Computed values

Si(100)-(2×1) with two Cl atoms per dimer, one at each end, C atom (in C2H5; bonded to 2 H and C, and to Si of the surface) of reacted GaEt3 (split into C4H10ClGa (with Cl from the slab, with no bond to the surface) and C2H5 (on Si)), 0.85 nm⁻² coverage by PBEsol ΔSCF on r2SCAN+rVV10 geometries (remark: its lab check passed, but had no case like this; other products may be lower) => binding energy Eb of the carbon 1s level with respect to the vacuum level of the surface without adsorbates (calibrated to one measured line) 289.21 eV
α-cristobalite SiO2(101) with OSiMe3 and OH coverages of 2.4 and 2.4 nm⁻², Si atom (in F3Si; bonded to 3 F, and to C of the surface) of reacted SiF4 (split into CH3F3Si (with CH3 from the slab, with no bond to the surface) and F (on Si)), 0.61 nm⁻² coverage by HSE06 ΔSCF on r2SCAN+rVV10 geometries (remark: its lab check passed, but had no case like this; one of several forms of this termination; other products may be lower) => binding energy Eb of the silicon 2p3/2 level with respect to the vacuum level of the surface without adsorbates (calibrated to one measured line) 108.84 eV, Si 2p3/2 binding energy shift relative to the substrate peak 0.97 eV
rutile SnO2 (#136), Si_Sn center, charge +1, spin 1/2, about C2v symmetry, nucleus: Si with 5 O at 1.74 to 1.82 Å, part of the defect, 2.13 Å from the atom with the most spin by r2SCAN on HSE06 geometries (remark: the isotropic part lacks core polarization) => Fermi-contact hyperfine coupling a for silicon-29 12.1 MHz, ²⁹Si dipolar hyperfine coupling T (A∥ = a_iso + 2T) -0.14 MHz
a-InGaZnO (In:Ga:Zn = 2:1:2), O atom (neighbours Ga at 1.95 Å (which has 4 O), Zn at 2.09 Å (4 O), In at 2.13 Å (5 O), In at 2.28 Å (6 O); 2.47 Å from the defect) at an O vacancy (charge +2; the missing O was bonded to 3 In; nearest metals In at 2.2 Å, In at 2.9 Å, In at 3.0 Å, Zn at 3.1 Å and Ga at 3.6 Å) by r2SCAN ΔSCF (remark: not checked against measurements; a learned potential made the glass; without the cell's charged background, about 0.2 eV higher per unit of positive charge) => O 1s core-level shift (CLS) from the mean O binding energy in the pristine film 0.61 eV
interstitial N at the (101) twin boundary in MnP-type NiSi, one solute atom per 1.01 nm² by r2SCAN meta-GGA (remark: not checked against measurements; the fracture surfaces are metastable) => ΔW_sep per solute atom (Rice-Wang), solute at the most stable site of either fracture surface, negative for embrittlement -1.40 eV, work of separation with solute minus that without, per area (solute at the most stable site of either fracture surface) -0.22 J/m^2, surface segregation energy from an interstitial site in bulk NiSi, solute at its most stable site on either fracture surface (negative if bound) -2.50 eV
rutile MgF2 (#136), Hf_Mg center by DD-RSH-CAM => zero-phonon energy for hole capture at a centre of charge +1 9.30 eV, structural relaxation energy after a defect of charge +1 captures a hole 1.79 eV, mean phonon energy of the q → q + 1 hole-capture transition with q = +1 64 meV, lower bound on the electron–phonon coupling strength (Huang–Rhys S) for hole capture at defect charge +1 27.8, classical barrier for nonradiative hole capture in charge state +1 7.87 eV, photoluminescence peak energy for radiative recombination of a valence-band hole with the defect in charge state +1 7.51 eV
the gas-phase dissociation GaMePh⁻ → GaPh + CH3⁻ by ωB97M-V//ωB97X-D3(BJ) (remark: not checked against measurements) => reaction energy for dissociation at 0 K 2.60 eV
W/o-Hf0.5Zr0.5O2/W stack in short circuit ((001)-oriented Pca2_1 film, (110)-oriented metal), thickness: 8 cation planes, alloy: ordered, electrodes: bcc W strained to the film, model: abrupt, single-domain, P reference: cubic fluorite, top interface: 100% Y on the outermost cation sites and 1/2 O removed per site, P direction: bottom to top by r2SCAN+rVV10 (remark: not checked against measurements) => out-of-plane zero-field polarization of the structure at the film center, relative to cubic fluorite 49.8 μC/cm², electric displacement field at the center of the film 48.8 μC/cm², mid-film ε⊥ (vs. bulk clamped to the film's in-plane lattice) 0.2 %, mean out-of-plane polar cation–anion off-centring in the bulk material 0.29 Å
amorphous In-Ga oxide (In:Ga = 3:1), hydroxyl's O at interstitial H (charge +1) by HSE06 ΔSCF on r2SCAN geometries (remark: a learned potential made the glass; some sites aren't minima in HSE06; some sites include a lasting rearrangement of the glass) => 1σ spread of the O 1s core-level binding-energy shift over 16 sites 0.30 eV
vapor-phase conversion of TaI5 and CH3 into TaI4 and CH3I by an abstraction mechanism by ωB97M-V//ωB97X-D3(BJ) (remark: this method missed its lab check on activation energies; strong spin-orbit coupling is left out) => ΔH‡ (298 K, doublet path, vs. separated reactants) 8.2 kJ mol⁻¹
hydroxylated α-Al2O3(0001) slab bearing 15.3 bridging OH per square nanometer of surface, band of the umbrella of CH3 bonded to Si (3 modes per cell) at the reacting site after the step O-H* + SiMe3(NMe2) → O-SiMe3* + HNMe2, cell area 1.4 nm² by rev-vdW-DF2 (remark: such values missed their lab check in r2SCAN+rVV10; the product may have lower forms) => harmonic freq. (intensity-weighted avg.) 1212 cm⁻¹
reaction Cu(CF3C(O)CC(CF3)O)(hfac)* → Cu(hfac)* + CF3C(O)CC(CF3)O* on Cu(111), hfac: hexafluoroacetylacetonate by harmonic transition-state theory on r2SCAN+rVV10//rev-vdW-DF2 (remark: the same calculation in rev-vdW-DF2 missed its lab check on barriers; the saddle has no imaginary mode on a rigid slab) => log10(kf/s⁻¹) at 200 °C 10.2, log10(kf/s⁻¹) at 300 °C 10.5, log10(kf/s⁻¹) at 400 °C 10.8, 300 °C reverse rate constant per site at unit coverages, log10(k/s⁻¹) 11.8